First-principles data

We ran GGA-PBEsol on orthorhombic TaCu [Pmmn, #59] and found that its calculated energy gap is 0.00 eV.

When trigonal AgAuIn$_2$ [P$\bar{3}$m1, #164] is calculated with GGA-PBEsol, the elastic constant C$_{44}$ is 34.40 GPa, the Drude plasma energy ħω_p averaged over directions is 7.859 eV, the intraband plasma frequency ω$_p$ (E ∥ ab) is 8.209 eV, the Drude plasma energy ħω_p along the c axis is 7.109 eV, the product of resistivity and electron mean free path, averaged over directions is 9.216 10⁻¹⁶ Ω m² and the in-plane ρ$_0$ × λ (⊥ c) is 8.774 10⁻¹⁶ Ω m².